| formula | symmetry | functional | remark | result |
|---|---|---|---|---|
| ScHfSnC | P63mc | DFT (r2SCAN) | - | lightness (L*) 77; CIE a* 0.00; b* (CIELAB color) 3; chroma in the CIE L*a*b* colour space 3 |
| Na3Tm2SbTe6 | C2/m | r²SCAN+rVV10 | - | electron effective mass m* 0.96 mₑ |
| Ti3Co2Al | P4/mmm | DFT (r2SCAN) | - | interband ε2 at 3 eV 22; interband ε2 at 5 eV 7.6 |
| Rb3LaTm2S6 | C2/m | hybrid DFT (HSE06) | 4f levels left out | theoretical direct gap Eg^dir 3.65 eV |
| Hf3Au2Ga4 | C2/m | DFT (r2SCAN) | - | bare plasma frequency ωpl 3.65 eV; rms Fermi velocity ⟨v_F²⟩^(1/2) 4.69 ×10⁵ m/s; ρ0λ product 18.6 ×10⁻¹⁶ Ω m²; minimum plasma frequency 2.89 eV; largest principal plasma frequency 4.70 eV; ρ × λ (best axis) 12.6 ×10⁻¹⁶ Ω m² |
| Ca2PtCuN | P4/mmm | DFT (r2SCAN) | - | principal component of the electric field gradient at the calcium site -6.58 ×10²¹ V/m²; calcium electric field gradient (EFG) asymmetry parameter 0.26; size of the Ca NMR quadrupolar coupling CQ 6.50 MHz; frequency of the uppermost Ca NQR line 1.38 MHz; principal component of the electric field gradient at the copper site -9.82 ×10²¹ V/m²; copper electric field gradient (EFG) asymmetry parameter 0.00 |
| EuTa6O16 | Amm2 | hybrid DFT (HSE06) | - | theoretical band gap 1.01 eV |
| RbIr2F11 | Ibam | DFT (r2SCAN) | - | cohesive energy including spin-orbit coupling 3.58 eV per atom |